optB88-vdW//rev-vdW-DF2 run on reaction of adsorbed H2 with adsorbed I to give adsorbed HI and adsorbed H on Mo(321) pre-covered with 6.3 I atoms per nm², in-plane cell area 1.11 nm² (remark: the same calculation in rev-vdW-DF2 missed its lab check on clean surfaces' barriers; an adsorbed state may be short-lived; only an estimate, as no saddle converged) finished: activation barrier from the separately adsorbed reactants = 1.70 eV, reverse activation barrier from the separately adsorbed products = 0.92 eV